{"formula": "K2Mn3S4", "sg": "No. 13", "xc": "DFT (PBEsol)", "remark": "not the ground state", "calculated gap between filled and empty levels [eV]": 0.097}